Simulation summary

Compound  Space group  Case  Functional  Time to peak potential energy [fs]  Distance between the recoiling atom and its original site at the time of maximum PE [angstrom]  Closest approach between any two boron atoms in the cell [angstrom]  d_min(B–N) reached in the cell [angstrom]  Closest approach between any two nitrogen atoms in the cell [angstrom]
cubic BN  F-43m  B knock-on, bonded to 4 N, 184-atom cell at 0 K, kicked along [-1 1 0.2], 43° from pointing at a bonded neighbour, on a line that passes 0.3 Å from the B atom 2.5 Å ahead, one trajectory after a recoil of 117 eV  r²SCAN molecular dynamics  33.9  3.95  0.83  0.81  1.20